According to DFT-PBEsol, Cu2Te2S (C2/m) (+1.5% biaxial strain parallel to (001)) (remark: without LO-TO splitting) has a top zone-centre optical mode of 292 cm-1. At the DFT-PBEsol level, Ga2AlB3N2As4 (Cm) shows an E_form of -0.1 eV atom⁻¹. At the AK13 level, FrBrCl (C2/m) (at 4 gigapascals) shows an average ε∞ of 3.439 and a polarization-averaged long-wavelength refractive index of 1.855. At the DFT (LDA) level, BeGePAs (I212121) shows an E_form of -0.2 eV atom⁻¹. At the DFT (LDA) level, intermetallic AuCu4 (I4/mmm) shows a density of states within about 0.2 eV of the Fermi energy of 0.310 states/eV per atom. According to DFT-PBEsol, BaP2O6 (barium metaphosphate) (P-31m) has a me* of 0.59 mₑ. At the PET-MAD-S 1.6 (machine-learned potential) level, Ag2GaAlO4 (P-3m1) shows a lowest zone-centre optic mode frequency (negative when imaginary) of 38.69 cm-1, an orientation-averaged phonon thermal conductivity at 300 K of 26.00 W/(m K), a basal-plane (⊥ c) lattice thermal conductivity at T = 300 K of 27.57 W/(m K), a c-axis lattice thermal conductivity at 300 K of 22.87 W/(m K) and an isotropic average of the lattice thermal conductivity tensor at 300 K in the absence of isotopic disorder of 26.35 W/(m K). At the PET-MAD-S 1.6 (machine-learned potential) level, Ca4Mg2BiAsSb2 (Pm) shows a bulk modulus of 38 GPa. According to PBE0, BaAg2SiSe4 (I222) has a computed band gap Eg of 2.0 eV. As measured, BaAg2SiSe4 (tetragonal, I-42m) has a band gap of 1.83 eV. At the MACE-MPA-0 (machine-learned potential) level, the tin lead oxide Sn3Pb5O12 (P1) shows a bulk modulus of 67 GPa. At the DFT-PBEsol level, the sodium strontium indium fluoride NaSrInF6 (P312) (at 10 gigapascals) shows a computed band gap Eg of 5.7 eV. According to DFT-HSE06, the zirconium manganese cobalt germanide ZrMnCoGe (F-43m) (+3% biaxial strain parallel to (001)) has a lowest zone-centre optic mode frequency (negative when imaginary) of 172.2 cm-1. According to DFT-PBEsol, intermetallic Sc9Hf2Zr (Immm) (uniaxial [010] strain of -0.75%) has a density of states within about 0.4 eV of the Fermi energy of 1.471 states/eV per atom, a ΔE vs. the undeformed cell of 0.052 meV/atom and a uniaxial stress σ (positive in tension) of -0.393 GPa. At the r2SCAN+rVV10 level, Ge3SSe2 (C2/c) shows an E_form of -0.2 eV atom⁻¹. At the r2SCAN+rVV10 level, the potassium lanthanum indium bromide KLaIn2Br6 (R3) (remark: doubtful) shows a me* of 4.85 mₑ. At the WC level, the chromium cobalt germanide CrCoGe (P63/mmc) shows a density of states within about 0.2 eV of the Fermi energy of 0.973 states/eV per atom, a spin polarisation near the Fermi level of -3.58 % and a largest single-site spin moment (m_max) of 2.100 μ_B. At the DFT-HSE06 level, K2Mg2AsSb (P4mm) shows a computed band gap Eg of 1.7 eV. According to DFT-PBEsol, Tl2AsF5 (I4mm) has a computed band gap Eg of 3.6 eV. At the MS1 level, GaAl2N2As (I-4m2) shows an E_form of -0.5 eV atom⁻¹. According to DFT-PBEsol, SiGe3O8 (C2) has a bulk modulus of 17 GPa. At the DFT-r2SCAN level, the calcium lanthanum sulfide CaLaS2 (P4/mmm) shows a bulk modulus of 73 GPa. According to MS2, the cesium lithium vanadium oxide CsLi2VO4 (I-42m) has an atomic volume of 15 Å^3/atom. At the DFT (LDA) level, the indium gallium aluminum antimonide InGaAl2Sb4 (Cm) shows a me* of 0.04 mₑ. At the AM05 level, Mg3Hf3Cu3ZnIn2 (Imm2) shows a density of states within about 0.4 eV of the Fermi energy of 0.338 states/eV per atom.